First-principles data

Bi2O2BrI (P4mm, tetragonal)
functional: LDA
CBM effective mass: 0.38 m0

Ru2Ge3 (P-4c2), -0.75% biaxial strain in the (001) plane
functional: mBJ
CBM effective mass: 1.89 m0